First-principles data

| compound | case | method | remark | VB edge position relative to E_vac on the upper side [eV] | conduction band minimum relative to the top vacuum level [eV] |
|---|---|---|---|---|---|
| bilayer of GaSe-type In2SeTe (Se-In-In-Te from the bottom) in AbbA BaaB stacking | stacking sequence read from the bottom up, capital letters denote anions | rev-vdW-DF2 | not checked against measurements | -5.299 | -4.557 |